Computed values

SiH2I2 adsorbed on Si-terminated MnP-type RhSi(011) (axes b < a < c) precovered with 4.4 CH2CHCH2 per nm², slab area 1.58 × 10⁻¹⁴ cm² per cell | rev-vdW-DF2 | length of the longest I-Si bond within the adsorbed species 2.46 angstrom | d(Si–H) in the adsorbate 1.49 angstrom
SiH₂I₂* on Ni/Si-terminated NiSi(111) precovered with 8.6 CO/nm², slab area 1.16 × 10⁻¹⁴ cm² per cell | rev-vdW-DF2 (remark: the surface itself rearranges; it may split as it lands) | length of the longest I-Si bond within the adsorbed species 2.47 angstrom | length of the longest Si-H bond within the adsorbed species 1.49 angstrom